Calculated properties

formula  space group  method  result
Co₂V₃WP₆O₂₄  P1  r2SCAN+U  nearest neighbours (P–O) 1.49 Å; nearest neighbours (W–O) 1.91 Å; nearest neighbours (V–O) 1.92 Å; nearest neighbours (Co–O) 2.09 Å
tapiolite-(Mn) (Ta₂MnO₆)  -  r2SCAN+U  field gradient Vzz (Mn) 2.58 ×10²¹ V/m²; field gradient's asymmetry (Mn) 0.77; quadrupole coupling size (Mn) 20.6 MHz; highest NQR line (Mn) 5.65 MHz; field gradient Vzz (Ta) 8.85 ×10²¹ V/m²; field gradient's asymmetry (Ta) 0.39